HfS<sub>2</sub> in P2<sub>1</sub>/c / HSE06@PBE / theoretical minimum direct band gap: 2.137 eV
Y<sub>2</sub>CdS<sub>4</sub> thiospinel, +3% equibiaxial strain in (001) / r2SCAN / theoretical minimum direct band gap: 1.538 eV